{"compound": "single gas-phase pair of neutral I and Ba atoms", "system": "most stable electronic state found, E = 0 for the dissociated atoms", "method": "scalar-relativistic r²SCAN", "remark": "not checked against measurements", "interaction energy at a separation of 1.4 Å [eV]": 85.21, "interaction energy at a separation of 1.5 Å [eV]": 61.20, "interaction energy at a separation of 1.6 Å [eV]": 44.36, "interaction energy at a separation of 1.8 Å [eV]": 22.15, "interaction energy at a separation of 2 Å [eV]": 9.486, "interaction energy at a separation of 2.2 Å [eV]": 2.700}
{"compound": "an isolated pair of neutral Sr and Sb atoms", "system": "lowest electronic state found, relative to the separate atoms", "method": "scalar-relativistic CCSD(T)", "remark": "not checked against measurements", "interaction energy at a separation of 2.6 Å [eV]": -0.011}
{"compound": "single gas-phase pair of neutral Ar and Os atoms", "system": "most stable electronic state found, E = 0 for the dissociated atoms", "method": "scalar-relativistic ωB97M-V", "remark": "not checked against measurements; lacks spin-orbit coupling, which matters here", "interaction energy at a separation of 2.8 Å [eV]": 0.299, "interaction energy at a separation of 3 Å [eV]": 0.161, "interaction energy at a separation of 3.25 Å [eV]": 0.061}
{"compound": "single gas-phase pair of neutral Be and Kr atoms", "system": "most stable electronic state found, E = 0 for the dissociated atoms", "method": "scalar-relativistic r²SCAN", "remark": "not checked against measurements", "interaction energy at a separation of 0.1 Å [eV]": 10007.9, "interaction energy at a separation of 0.125 Å [eV]": 6931.1, "interaction energy at a separation of 0.15 Å [eV]": 5010.4, "interaction energy at a separation of 0.2 Å [eV]": 2873.9, "interaction energy at a separation of 0.25 Å [eV]": 1825.3, "interaction energy at a separation of 0.3 Å [eV]": 1253.6}
{"compound": "single gas-phase pair of neutral Cl and V atoms", "system": "most stable electronic state found, E = 0 for the dissociated atoms", "method": "scalar-relativistic MP2", "remark": "not checked against measurements", "interaction energy at a separation of 0.6 Å [eV]": 493.4, "interaction energy at a separation of 0.7 Å [eV]": 303.3, "interaction energy at a separation of 0.8 Å [eV]": 181.3, "interaction energy at a separation of 0.9 Å [eV]": 107.9, "interaction energy at a separation of 1 Å [eV]": 67.58, "interaction energy at a separation of 1.1 Å [eV]": 44.88}
{"compound": "single gas-phase pair of neutral Mg and Ca atoms", "system": "most stable electronic state found, E = 0 for the dissociated atoms", "method": "scalar-relativistic Hartree-Fock", "remark": "not checked against measurements", "interaction energy at a separation of 0.125 Å [eV]": 11927.0, "interaction energy at a separation of 0.15 Å [eV]": 8700.2, "interaction energy at a separation of 0.2 Å [eV]": 5019.4, "interaction energy at a separation of 0.25 Å [eV]": 3150.5, "interaction energy at a separation of 0.3 Å [eV]": 2130.1, "interaction energy at a separation of 0.35 Å [eV]": 1533.3}
{"compound": "single gas-phase pair of neutral Ne and Pb atoms", "system": "most stable electronic state found, E = 0 for the dissociated atoms", "method": "scalar-relativistic r²SCAN", "remark": "not checked against measurements", "interaction energy at a separation of 0.6 Å [eV]": 711.1, "interaction energy at a separation of 0.7 Å [eV]": 420.3, "interaction energy at a separation of 0.8 Å [eV]": 261.1}
{"compound": "single gas-phase pair of neutral B and Bi atoms", "system": "most stable electronic state found, E = 0 for the dissociated atoms", "method": "scalar-relativistic MP2", "remark": "not checked against measurements", "interaction energy at a separation of 0.3 Å [eV]": 2730.4, "interaction energy at a separation of 0.35 Å [eV]": 1861.1, "interaction energy at a separation of 0.4 Å [eV]": 1312.2, "interaction energy at a separation of 0.45 Å [eV]": 954.8, "interaction energy at a separation of 0.5 Å [eV]": 710.5, "interaction energy at a separation of 0.6 Å [eV]": 407.5}
{"compound": "single gas-phase pair of neutral V and Re atoms", "system": "most stable electronic state found, E = 0 for the dissociated atoms", "method": "scalar-relativistic Hartree-Fock", "remark": "not checked against measurements", "interaction energy at a separation of 0.3 Å [eV]": 9605.6, "interaction energy at a separation of 0.35 Å [eV]": 6409.5, "interaction energy at a separation of 0.4 Å [eV]": 4368.4, "interaction energy at a separation of 0.45 Å [eV]": 3049.0, "interaction energy at a separation of 0.5 Å [eV]": 2185.3, "interaction energy at a separation of 0.6 Å [eV]": 1192.8}
{"compound": "an isolated pair of neutral Cl and Lu atoms", "system": "lowest electronic state found, relative to the separate atoms", "method": "scalar-relativistic Hartree-Fock", "remark": "not checked against measurements", "interaction energy at a separation of 0.7 Å [eV]": 529.1, "interaction energy at a separation of 0.8 Å [eV]": 328.8, "interaction energy at a separation of 0.9 Å [eV]": 207.5, "interaction energy at a separation of 1 Å [eV]": 132.4, "interaction energy at a separation of 1.1 Å [eV]": 87.22, "interaction energy at a separation of 1.2 Å [eV]": 59.01}
{"compound": "an isolated pair of neutral Ti and Cu atoms", "system": "lowest electronic state found, relative to the separate atoms", "method": "scalar-relativistic r²SCAN", "remark": "not checked against measurements; r2SCAN's free Ti atom has a configuration that isn't the lowest in CCSD(T)", "interaction energy at a separation of 0.8 Å [eV]": 189.2, "interaction energy at a separation of 0.9 Å [eV]": 116.0, "interaction energy at a separation of 1 Å [eV]": 71.57, "interaction energy at a separation of 1.1 Å [eV]": 43.80, "interaction energy at a separation of 1.2 Å [eV]": 26.59, "interaction energy at a separation of 1.3 Å [eV]": 16.02}
{"compound": "an isolated pair of neutral Ar and Ba atoms", "system": "lowest electronic state found, relative to the separate atoms", "method": "scalar-relativistic r²SCAN", "remark": "not checked against measurements", "interaction energy at a separation of 3.25 Å [eV]": 0.167, "interaction energy at a separation of 3.5 Å [eV]": 0.122, "interaction energy at a separation of 3.75 Å [eV]": 0.094, "interaction energy at a separation of 4 Å [eV]": 0.066}
{"compound": "pair of neutral Pt atoms in vacuum", "system": "most stable electronic state found, E = 0 for the dissociated atoms", "method": "scalar-relativistic PBE0", "remark": "not checked against measurements", "interaction energy at a separation of 0.45 Å [eV]": 7959.6, "interaction energy at a separation of 0.5 Å [eV]": 5526.3, "interaction energy at a separation of 0.6 Å [eV]": 2841.1, "interaction energy at a separation of 0.7 Å [eV]": 1575.9, "interaction energy at a separation of 0.8 Å [eV]": 910.4, "interaction energy at a separation of 0.9 Å [eV]": 540.7}
{"compound": "single gas-phase pair of neutral Te and Pt atoms", "system": "most stable electronic state found, E = 0 for the dissociated atoms", "method": "scalar-relativistic LDA", "remark": "not checked against measurements; lacks spin-orbit coupling, which matters here", "interaction energy at a separation of 1.2 Å [eV]": 130.8, "interaction energy at a separation of 1.3 Å [eV]": 82.24, "interaction energy at a separation of 1.4 Å [eV]": 50.40, "interaction energy at a separation of 1.5 Å [eV]": 29.85, "interaction energy at a separation of 1.6 Å [eV]": 16.56, "interaction energy at a separation of 1.8 Å [eV]": 2.463}
{"compound": "single gas-phase pair of neutral He and Cd atoms", "system": "most stable electronic state found, E = 0 for the dissociated atoms", "method": "scalar-relativistic CCSD(T)", "remark": "not checked against measurements", "interaction energy at a separation of 2.2 Å [eV]": 0.521, "interaction energy at a separation of 2.4 Å [eV]": 0.304, "interaction energy at a separation of 2.6 Å [eV]": 0.174, "interaction energy at a separation of 2.8 Å [eV]": 0.096, "interaction energy at a separation of 3 Å [eV]": 0.052, "interaction energy at a separation of 3.25 Å [eV]": 0.021}
{"compound": "single gas-phase pair of neutral As and Ta atoms", "system": "most stable electronic state found, E = 0 for the dissociated atoms", "method": "scalar-relativistic ωB97M-V", "remark": "not checked against measurements; lacks spin-orbit coupling, which matters here", "interaction energy at a separation of 1.6 Å [eV]": 10.65, "interaction energy at a separation of 1.8 Å [eV]": 1.342, "interaction energy at a separation of 2 Å [eV]": -2.222, "interaction energy at a separation of 2.2 Å [eV]": -3.009}